Simulation summary

SiF<sub>2</sub>CH<sub>3</sub> adsorbed on the Si/Ti-terminated Ti<sub>5</sub>Si<sub>3</sub>(0001) surface by r²SCAN+rVV10//rev-vdW-DF2 (remark: the same calculation in rev-vdW-DF2 missed its lab check; run without spin, with rev-vdW-DF2's change with spin added; the program warned about an electronic state) -> E<sub>form</sub> using CH<sub>4</sub>, SiH<sub>4</sub>, HF and H<sub>2</sub> gases as references -4.42 eV
reaction Ru(Me-amd)2(CO)2* + O* → Ru(Me-amd)2(CO)* + CO2* on Ru(0001), Me-amd: N,N'-dimethylacetamidinate by optB88-vdW//rev-vdW-DF2 (remark: the same calculation in rev-vdW-DF2 missed its lab check; the saddle is only one stage's, and another may be higher; a lower path, on which other bonds change too, may exist; the barrier may be far too high, as the path may not begin at the reactant's lowest pose; DFT didn't follow the whole path) -> activation energy relative to the separately adsorbed reactants 2.19 eV
amorphous 2:1:2 indium-gallium-zinc oxide, In atom (bonded to 4 O; 3.83 Å from the defect) at an O vacancy holding one H (charge -1; as H on metal; the missing O was bonded to 1 In, 1 Ga and 1 Zn; nearest metals Ga at 1.8 Å, Zn at 1.9 Å, Zn at 2.5 Å, In at 2.7 Å and Ga at 3.6 Å) by HSE06 on r²SCAN geometries (remark: such values missed their lab check, which had only other elements; a learned potential made the glass; it may ionize in a larger cell; metals trap two of the electrons, and in HSE06 such forms are almost never as stable as charge +1) -> ¹¹⁵In nuclear quadrupole coupling constant (C_Q) 231 MHz
net reaction MoBr<sub>4</sub>(g) + 3SiH<sub>3</sub>Cl(g) = MoSi<sub>2</sub>(s) + SiBr<sub>4</sub>(g) + 3H<sub>2</sub>(g) + 3HCl(g) by r²SCAN+rVV10//rev-vdW-DF2 (remark: this method missed its lab check, putting depositions too far uphill) -> reaction energy (electronic) -1.38 eV, thermodynamic driving force as ΔG of reaction at 200 °C, each gas at 1 bar -2.73 eV, thermodynamic driving force as ΔG of reaction at 300 °C, each gas at 1 bar -2.99 eV, thermodynamic driving force as ΔG of reaction at 400 °C, each gas at 1 bar -3.25 eV
zirconium(IV) silicate in I4<sub>1</sub>/amd, No. 141, phosphorus on the silicon site paired with a zirconium monovacancy (P<sub>Si</sub>–V<sub>Zr</sub>), in its lowest form at each charge by DD-r²SCAN (remark: not checked against measurements) -> relaxation volume at charge -3, Fermi level at the top of the valence band 7.9 Å³, relaxation volume ΔV<sub>rel</sub> of the -3 charge state, Fermi energy at the conduction band edge -5.0 Å³, formation energy shift per percent of tensile biaxial (001) strain, q = -3, at E<sub>F</sub> = E<sub>V</sub> -132 meV/%, strain derivative of the defect formation energy for uniaxial stress along [100] (tensile strain positive), charge state -3, E<sub>F</sub> at the VBM, minimum over defect orientations -84 meV/%, upper limit over orientations of the formation energy vs. tensile strain slope, uniaxial stress along [100], charge -3, Fermi energy at the valence band edge -41 meV/%
bare InAs(110), etch step PF3(g) → F (on 1 In) + PF2 (on 1 As) (PF3 breaking its P-F bond), 1.57 nm² cell by HSE06-D3(BJ)//r²SCAN+rVV10 (remark: its k-points omit Γ, so the gap may be too wide; the saddle may be that of another motion) -> calculated electronic gap of the thin slab model at the TS geometry, counting surface states 2.00 eV
HfO<sub>2</sub>/SiO<sub>2</sub> on (001) Si<sub>0.75</sub>Ge<sub>0.25</sub> coherently strained to silicon, Si atom (bonded to 1 O at 1.61 Å, 1 Cl at 2.06 Å and 2 Ge at 2.36 Å; bonded to the added Cl; 0.4 Å into the Si0.75Ge0.25 from the Si0.75Ge0.25/SiO2 interface at the channel's lower face) at a Si dangling bond (backed by two Ge and one O) with added Cl (charge 0; 0.5 Å into the amorphous SiO2 from the Si0.75Ge0.25/SiO2 interface at the channel's lower face) in a stack by HSE06 ΔSCF (remark: atoms' shifts narrowly missed their lab check; one small model of the interface; the alloy is an ordered stand-in; the frozen core made Si's shifts 12% too large in test molecules) -> Si 2p binding energy shift with respect to the same atom without the defect 0.70 eV
α-Al2O3 in R-3c, N on O's site next to interstitial Cu, charge +1, spin 1/2, about C1 symmetry, nucleus: Al with 5 O at 1.83 to 2.12 Å and 1 N at 1.88 Å, 2.8 Å from the atom with the most spin by PBEsol on HSE06 geometries -> ²⁷Al C<sub>Q</sub> -8.03 MHz, Voronoi spin population of the atom 0.001 electrons
magnesium zinc oxide MgZnO<sub>2</sub> in Pmc2<sub>1</sub>, No. 26, interstitial boron (B<sub>i</sub>), an ordered alloy, with the pure elements as reservoirs by rev-vdW-DF2 with HSE06 band edges (remark: a lower state may be missing; an unsure finite-size correction; not checked against measurements) -> midgap formation energy -0.32 eV, thermodynamically stable charge state at E<sub>F</sub> = E<sub>VBM</sub> + E<sub>g</sub>/2 3 e
OH-terminated β-Ga<sub>2</sub>O<sub>3</sub>(010) with 5.8 terminal and 5.8 bridging hydroxyls per nm², surface O atom (bonded to H and Ga, and to Ga of the adsorbate; 0.3 Å below the adsorbate-free surface's top heavy atom) beside the adsorbed product of the step O-GaEt2* + H2O → O-GaEt(OH)* + C2H6 (earlier: GaEt3 binds at O-H and loses Et as C2H6), coverage 0.73 per nm² by PBEsol ΔSCF on r²SCAN+rVV10 geometries (remark: its lab check passed, but had no case like this; the product may have lower forms) -> BE(O 1s) relative to E<sub>vac</sub> of the surface prior to adsorption (single-line experimental calibration) 537.78 eV, oxygen 1s core-electron binding energy shift (ΔCEBE) from the same level in the substrate 2.01 eV
gaseous GaF3, name: gallium trifluoride by binary-encounter-Bethe (BEB) theory on G0W0 levels//ωB97X-D3(BJ) (remark: not checked against measurements) -> total ionisation cross section σ<sub>ion</sub> for 20 eV electrons 0.857 Å², total ionisation cross section σ<sub>ion</sub> for 30 eV electrons 2.64 Å², total ionisation cross section σ<sub>ion</sub> for 50 eV electrons 4.73 Å², total ionisation cross section σ<sub>ion</sub> for 70 eV electrons 5.68 Å², total ionisation cross section σ<sub>ion</sub> for 100 eV electrons 6.17 Å², total ionisation cross section σ<sub>ion</sub> for 200 eV electrons 5.88 Å²
(110) surface of AlAs, otherwise clean, reaction Cl* + H* → HCl(g) (recombinative desorption) at two top atoms that face each other across a trough (Al-Cl and As-H), 1.36 nm² cell by HSE06-D3(BJ)//r²SCAN+rVV10 (remark: r2SCAN+rVV10 missed its lab check on barriers; no saddle was found) -> energy barrier 1.53 eV
silicon-rich hydrogenated amorphous silicon nitride (SiN:H) with 13% H (modelled as Si52N56H16), reaction Si-N + HCl → Si-Cl + H-N of one molecule with one Si-N bond, mean over 3 typical bonds by r²SCAN on r²SCAN+rVV10 geometries (remark: the same calculation in r2SCAN+rVV10 missed its lab check on reaction energies; the glass is a bond-switching model; many such bonds gave no path; at some sites the attacked bond doesn't fully break) -> reaction energy ΔE referenced to the isolated molecule and the bare glass, negative if favorable 1.01 eV
magnesium monoxide in Fm-3m, No. 225, lead on the magnesium site (Pb<sub>Mg</sub>), net spin 1 μB at charge +1 and 0 μB at charge 0 by DFT-r2SCAN (remark: such energies were too low in their lab check) -> vertical photoluminescence energy for electron capture at charge +1 2.17 eV, E<sub>opt</sub> (vertical), electron photoionization to the conduction band from charge 0 4.42 eV, vertical transition energy for radiative hole capture, initial charge state 0 1.27 eV, vertical photoionization energy for hole emission from charge state +1 3.53 eV
monoclinic zirconium(IV) oxide in P2<sub>1</sub>/c, No. 14, germanium on the zirconium site paired with niobium on the zirconium site (Ge<sub>Zr</sub>–Nb<sub>Zr</sub>), charge -2, spin 1/2, about C1 symmetry, nucleus: Zr with 7 O at 2.05 to 2.28 Å, 3.42 Å from the atom with the most spin by DD-PBE0 on HSE06 geometries (remark: not checked against measurements) -> C<sub>Q</sub>(⁹¹Zr) -22.8 MHz
product complex for the gas-phase ligand-exchange reaction RuHF<sub>4</sub> + BH<sub>3</sub> → RuH<sub>2</sub>F<sub>3</sub> + BH<sub>2</sub>F, quartet by ωB97X-D3(BJ) -> ruthenium–fluorine distance for the bond that the reaction cleaves 2.05 Å, Mayer bond order (MBO) of the Ru–F bond cleaved during the reaction 0.38, boron–hydrogen distance for the bond that the reaction cleaves 2.91 Å, Mayer bond order (MBO) of the B–H bond cleaved during the reaction 0.00, separation of the ruthenium and hydrogen atoms between which the reaction forms a bond 1.66 Å, Ru-H MBO (bond formed on reaction) 0.82
β-trisilicon tetranitride in P6<sub>3</sub>/m, No. 176, aluminum on the silicon site paired with a nitrogen monovacancy (Al<sub>Si</sub>–V<sub>N</sub>), charge -1, Cs symmetry, local vibrational mode: the highest of 2, mostly of atoms other than the defect's Al, in a phonon gap by DFT-r2SCAN (remark: its lab check passed, but had no case like this) -> vibrational frequency in the harmonic approximation 828 cm^-1
Mg-doped polar orthorhombic Hf<sub>0.5</sub>Zr<sub>0.5</sub>O<sub>2</sub> (Pca2₁) with Mg on 6.25% of cation sites and charge-compensating vacancies on 3.12% of O sites, (001) film at 0% biaxial strain, one quasi-random Hf15Zr15Mg2O62 cell, uniform polarization reversal through the tetragonal structure by HSE06 on r²SCAN+rVV10 geometries (remark: the tetragonal structure is distorted) -> calculated band gap E<sub>g</sub> (at the transition state) 5.6 eV
solid C4HF10Sb (SMILES FC(F)(F)[C](F)(F)[SbH][C](F)(F)C(F)(F)F), molecular crystal, space group P21/c, 4 formula units per primitive cell, an ordered model of a disordered crystal by r²SCAN-D4//rev-vdW-DF2 (remark: the same calculation in rev-vdW-DF2 missed its lab check on differences between like compounds) -> electronic energy change on sublimation (no vibrational terms) 60.4 kJ/mol, solid-to-gas enthalpy change at 298 K 55.6 kJ/mol, D4 vdW part of the vibrationless sublimation energy 35.3 kJ/mol
cubic Y2O3 in Ia-3, Fe on Y's site, on the Y site with 6 O neighbours at a mean 2.28 Å, net spin 3 μB at charge +2 and 4 μB at charge +1 by HISS (remark: the host also self-traps holes; such barriers missed their lab check, and real ones can be far lower) -> classical hole capture barrier at charge +1 from the configuration coordinate diagram 0.02 eV, Marcus activation energy for hole capture by the defect in charge state +1 0.04 eV
O vacancy close to the o-HfO<sub>2</sub>(100)/a-Al<sub>2</sub>O<sub>3</sub> heterointerface, 1.9 Å into the amorphous Al2O3 from interface 2, at a site bonded to 3 Al, Fermi level at the VBM of orthorhombic HfO2, against O2 molecules by DFT-HSE06 (remark: one site in one model; a lower structure may be missing; not checked against measurements) -> formation energy, charge state +2 -1.16 eV
gas-phase insertion pathway from AlF<sub>3</sub> + GeH<sub>2</sub> to Al(GeH<sub>2</sub>F)F<sub>2</sub> by r²SCAN-D4//ωB97X-D3(BJ) (remark: the same calculation in ωB97M-V missed its lab check on activation energies) -> enthalpy of the singlet transition state for step 2 of 2 relative to the separated reactants at 298 K -69.0 kJ/mol
clean C54-TiSi<sub>2</sub>(001), S atom (bonded to 2 O, and to Si of the surface) of intact adsorbed SO2, coverage 0.64 per nm² by r²SCAN ΔSCF on r²SCAN+rVV10 geometries (remark: not checked against measurements; the thin slab distorts; the surface is metastable, as it has a lower form; at best metastable, as a reacted form is lower) -> work-function-corrected S 2p3/2 binding energy shift vs. S with 2 bonded O neighbours in SO<sub>2</sub> vapour (Φ of the adsorbate-free surface added) -5.79 eV, S 2p3/2 binding-energy shift excluding final-state relaxation, with the pre-adsorption surface work function added (reference: S bonded to 2 O in gas-phase SO<sub>2</sub>) -1.46 eV, final-state (FS) term of the S 2p3/2 CLS (ref. S bound to 2 O in SO<sub>2</sub> gas, adsorbate-free surface WF added) -4.33 eV
V_O containing one H in amorphous In_4Sn_1Zn_1O_x, mean over sites by HISS (remark: a learned potential made the glass; not checked against measurements; in r2SCAN it would probably ionise first at some sites) -> lowest saddle-point energy relative to the initial site for one H hop between metals, q = +1 1.60 eV, lowest activation energy for one-step transfer of H from metal to oxygen forming OH, charge +1 1.18 eV